First-principles data

crystal	case	theory	result
third intermediate in the aqueous oxidation of the Si-Si bond of SiH(SiH3)F-SiH3 (a cluster model of silicon) by HO2⁻	3 further explicit waters, etchant at 1 mol/L, multistep oxidation; at this point: adduct	ωB97M-V/SMD//B3LYP-D4	WBI of the Si–Si bond to the leaving group 0.92; IAO partial charge of the central Si 0.78 e; q_IAO(leaving Si) 0.32 e; Wiberg index of the Si–O bond just formed 0.44
the first transition state in the aqueous cleavage of the Si-Si bond of SiH(OH)-SiH2 in the ring SiH(OH)(SiH2)3 (a cluster model of amorphous silicon) by water	3 further explicit waters, in pure water, direct path with no adduct; at this point: Si-O forms, Si-Si breaks and H transfer	ωB97M-V/SMD//B3LYP-D4	WBI of the Si–Si bond to the leaving group 0.24; IAO partial charge of the central Si 1.09 e; q_IAO(leaving Si) -0.31 e; Si-O Wiberg bond order (forming bond) 0.56
second transition state in the aqueous oxidation of the Si-Si bond of Si(OH)F-Si on an edge of a ten-atom cage cut from silicon and capped with H, as on a (100) face (a cluster model of silicon) by HO2⁻	3 further explicit waters, etchant at 1 mol/L, multistep oxidation; at this point: Si-O forms, Si-Si breaks, O-O breaks and H transfer	ωB97M-V/SMD//B3LYP-D4	WBI of the Si–Si bond to the leaving group 0.64; IAO partial charge of the central Si 1.29 e; q_IAO(leaving Si) -0.03 e
first transition state in the aqueous cleavage of the Si-Si bond of Si(SiH3)F2-SiH3 (a cluster model of silicon) by water (helped by HF)	3 further explicit waters, etchant at 1 mol/L, associative path; at this point: Si-O forms and H transfer	ωB97M-V/SMD//B3LYP-D4	WBI of the Si–Si bond to the leaving group 0.93; IAO partial charge of the central Si 1.15 e; q_IAO(leaving Si) 0.33 e; Si-O Wiberg bond order (forming bond) 0.30
the first intermediate in the aqueous cleavage of the Si-Si bond of SiH(SiH3)(OH)-SiH3 (a cluster model of silicon) by HF2⁻	3 further explicit waters, etchant at 1 mol/L, associative path; at this point: adduct	ωB97M-V/SMD//B3LYP-D4	WBI of the Si–Si bond to the leaving group 0.95; IAO partial charge of the central Si 0.73 e; q_IAO(leaving Si) 0.32 e; Wiberg index of the Si–F bond just formed 0.34
first transition state in the aqueous oxidation of the Si-Si bond of Si(SiH3)(OH)2-SiH3 (a cluster model of silicon) by H2O2 with HCl	3 further explicit waters, etchant at 1 mol/L, its parts already together, multistep oxidation; at this point: Si-O forms and H transfer	ωB97M-V/SMD//B3LYP-D4	WBI of the Si–Si bond to the leaving group 0.93; IAO partial charge of the central Si 1.03 e; q_IAO(leaving Si) 0.35 e; Si-O Wiberg bond order (forming bond) 0.42
the second transition state in the aqueous oxidation of the Si-Si bond of SiH2(OH)-SiH2OH (a cluster model of silicon) by peracetic acid	3 further explicit waters, etchant at 1 mol/L, multistep oxidation; at this point: Si-O forms, Si-Si breaks and O-O breaks	ωB97M-V/SMD//B3LYP-D4	WBI of the Si–Si bond to the leaving group 0.75; IAO partial charge of the central Si 0.92 e; q_IAO(leaving Si) 0.79 e
first transition state in the aqueous cleavage of the Si-Si bond of Si(SiH3)(OH)2-SiH3 (a cluster model of silicon) by HF2⁻	3 further explicit waters, etchant at 1 mol/L, associative path; at this point: Si-F forms and 2 H transfers	ωB97M-V/SMD//B3LYP-D4	WBI of the Si–Si bond to the leaving group 0.93; IAO partial charge of the central Si 1.09 e; q_IAO(leaving Si) 0.34 e; Si-F Wiberg bond order (forming bond) 0.18
first intermediate in the aqueous cleavage of the Si-Si bond of Si(OH)3-SiH3 (a cluster model of silicon) by water (helped by F⁻)	3 further explicit waters, etchant at 1 mol/L, associative path; at this point: adduct	ωB97M-V/SMD//B3LYP-D4	WBI of the Si–Si bond to the leaving group 0.87; IAO partial charge of the central Si 1.53 e; q_IAO(leaving Si) 0.25 e
first transition state in the aqueous cleavage of the Si-Si bond of Si(SiH3)(NH2)(OH)-SiH3 (a cluster model of silicon with nitrogen) by water	3 further explicit waters, in pure water, associative path; at this point: Si-O forms and 2 H transfers	ωB97M-V/SMD//B3LYP-D4	WBI of the Si–Si bond to the leaving group 0.93; IAO partial charge of the central Si 0.98 e; q_IAO(leaving Si) 0.35 e; Si-O Wiberg bond order (forming bond) 0.24
first transition state in the aqueous cleavage of the Si-Si bond of Si(OH)F2-SiH3 (a cluster model of silicon) by HF	3 further explicit waters, etchant at 1 mol/L, associative path; at this point: Si-F forms and 2 H transfers	ωB97M-V/SMD//B3LYP-D4	WBI of the Si–Si bond to the leaving group 0.92; IAO partial charge of the central Si 1.61 e; q_IAO(leaving Si) 0.35 e; Si-F Wiberg bond order (forming bond) 0.17
first transition state in the aqueous cleavage of the Si-Si bond of SiH(SiH3)2-SiH3 (a cluster model of silicon) by water (helped by ethylenediamine)	3 further explicit waters, etchant at 1 mol/L, associative path; at this point: Si-O forms	ωB97M-V/SMD//B3LYP-D4	WBI of the Si–Si bond to the leaving group 0.98; IAO partial charge of the central Si 0.15 e; q_IAO(leaving Si) 0.39 e; Si-O Wiberg bond order (forming bond) 0.20
second transition state in the aqueous cleavage of the Si-Si bond of Si(OH)F2-SiH3 (a cluster model of silicon) by water	3 further explicit waters, in pure water, associative path; at this point: Si-Si breaks and 3 H transfers	ωB97M-V/SMD//B3LYP-D4	WBI of the Si–Si bond to the leaving group 0.18; IAO partial charge of the central Si 2.00 e; q_IAO(leaving Si) -0.27 e
first intermediate in the aqueous cleavage of the Si-Si bond of Si(OH)2-Si on an edge of a ten-atom cage cut from silicon and capped with H, as on a (100) face (a cluster model of silicon) by F⁻	3 further explicit waters, etchant at 1 mol/L, associative path; at this point: adduct	ωB97M-V/SMD//B3LYP-D4	WBI of the Si–Si bond to the leaving group 0.75; IAO partial charge of the central Si 1.27 e; q_IAO(leaving Si) -0.11 e; Wiberg index of the Si–F bond just formed 0.41
first transition state in the aqueous cleavage of the Si-Si bond of Si(SiH3)2(OH)-SiH3 (a cluster model of silicon) by F⁻ with NH4⁺	3 further explicit waters, etchant at 1 mol/L, its parts already together, associative path; at this point: Si-F forms	ωB97M-V/SMD//B3LYP-D4	WBI of the Si–Si bond to the leaving group 0.89; IAO partial charge of the central Si 0.63 e; q_IAO(leaving Si) 0.26 e; Si-F Wiberg bond order (forming bond) 0.17
second transition state in the aqueous cleavage of the Si-Si bond of SiH(SiH3)2-SiH3 (a cluster model of silicon) by HF2⁻ with NH4⁺	3 further explicit waters, etchant at 1 mol/L, its parts already together, associative path; at this point: Si-Si breaks and 2 H transfers	ωB97M-V/SMD//B3LYP-D4	WBI of the Si–Si bond to the leaving group 0.09; IAO partial charge of the central Si 0.69 e; q_IAO(leaving Si) -0.10 e
second transition state in the aqueous cleavage of the Si-Si bond of Si(AsH2)(SiH3)(OH)-SiH3 (a cluster model of silicon with arsenic) by F⁻	3 further explicit waters, etchant at 1 mol/L, associative path; at this point: Si-Si breaks and H transfer	ωB97M-V/SMD//B3LYP-D4	WBI of the Si–Si bond to the leaving group 0.12; IAO partial charge of the central Si 1.16 e; q_IAO(leaving Si) -0.27 e
the first transition state in the aqueous oxidation of the Si-Si bond of Si(GeH3)(SiH3)(OH)-SiH3 (a cluster model of SiGe) by HO2⁻	3 further explicit waters, etchant at 1 mol/L, multistep oxidation; at this point: Si-O forms	ωB97M-V/SMD//B3LYP-D4	WBI of the Si–Si bond to the leaving group 0.94; IAO partial charge of the central Si 0.64 e; q_IAO(leaving Si) 0.35 e; Si-O Wiberg bond order (forming bond) 0.16
second transition state in the aqueous cleavage of the Si-Si bond of Si(OH)3-SiH3 (a cluster model of silicon) by OH⁻	2 further explicit waters, etchant at 1 mol/L, associative path; at this point: Si-Si breaks	ωB97M-V/SMD//B3LYP-D4	WBI of the Si–Si bond to the leaving group 0.40; IAO partial charge of the central Si 1.78 e; q_IAO(leaving Si) -0.17 e
the first transition state in the aqueous cleavage of the Si-Si bond of Si(SiH3)2(OH)-SiH3 (a cluster model of silicon) by F⁻	3 further explicit waters, etchant at 1 mol/L, associative path; at this point: Si-F forms	ωB97M-V/SMD//B3LYP-D4	WBI of the Si–Si bond to the leaving group 0.89; IAO partial charge of the central Si 0.64 e; q_IAO(leaving Si) 0.26 e; Si-F Wiberg bond order (forming bond) 0.20
third transition state in the aqueous cleavage of the Si-Si bond of Si(SiH3)F2-SiH3 (a cluster model of silicon) by HF2⁻	3 further explicit waters, etchant at 1 mol/L, associative path; at this point: Si-Si breaks	ωB97M-V/SMD//B3LYP-D4	WBI of the Si–Si bond to the leaving group 0.12; IAO partial charge of the central Si 1.63 e; q_IAO(leaving Si) -0.24 e
first intermediate in the aqueous cleavage of the Si-Si bond of Si(OH)2F-SiH3 (a cluster model of silicon) by HF2⁻	3 further explicit waters, etchant at 1 mol/L, associative path; at this point: adduct	ωB97M-V/SMD//B3LYP-D4	WBI of the Si–Si bond to the leaving group 0.87; IAO partial charge of the central Si 1.60 e; q_IAO(leaving Si) 0.27 e
second transition state in the aqueous oxidation of the Si-Si bond of SiH2(OH)-SiH2OH (a cluster model of silicon) by HO2⁻	3 further explicit waters, etchant at 1 mol/L, multistep oxidation; at this point: Si-O forms, Si-Si breaks, O-O breaks and H transfer	ωB97M-V/SMD//B3LYP-D4	WBI of the Si–Si bond to the leaving group 0.73; IAO partial charge of the central Si 1.00 e; q_IAO(leaving Si) 0.77 e
the third transition state in the aqueous oxidation of the Si-Si bond of Si(OH)3-SiH2OH (a cluster model of silicon) by HO2⁻	3 further explicit waters, etchant at 1 mol/L, multistep oxidation; at this point: Si-O forms, Si-Si breaks, O-O breaks and H transfer	ωB97M-V/SMD//B3LYP-D4	WBI of the Si–Si bond to the leaving group 0.65; IAO partial charge of the central Si 1.57 e; q_IAO(leaving Si) 0.75 e